crystal	symmetry	theory	direct absorption edge (α = 1 μm⁻¹) [eV]	calculated blueshift of the absorption onset from the bandgap [eV]	direct absorption edge (α = 10 μm⁻¹) [eV]	direct absorption coefficient at 589 nm [per μm]	η$_{max}$ of an ideal 0.5 μm thick solar cell (direct transitions only) [%]
O$_{5}$Sr$_{3}$Ti	I4/mcm	r²SCAN shifted to the HSE06 gap	4.91	0.31	5.26	0.00	0.0
C$_{17}$H$_{12}$O$_{4}$	P$\bar{1}$	r²SCAN+rVV10 shifted to the HSE06 gap	3.54	0.07	3.57	0.00	1.1